First-principles data

Cs2LiRhCl6 (space group P-3m1, #164), S substitutional on Cl, 1 of 18 replaced / sX-LDA / calculated largest energy gap near the Fermi level: 1.556 eV / calculated occupied-unoccupied gap: 1.556 eV / total magnetization of the cell: 1 μB / highest spin magnetic moment among all atomic sites: 0.553 μB